Simulation summary

crystal; symmetry; functional; result
Au2 Cs1 Rb1 S1 Se1; Amm2; HSEsol; calculated Eg^dir 2.238 eV
As2 Nb1 Sn2 Ti1; P4mm; HSE06; lowest zone-center optical phonon frequency (negative if imaginary) 48.28 cm^-1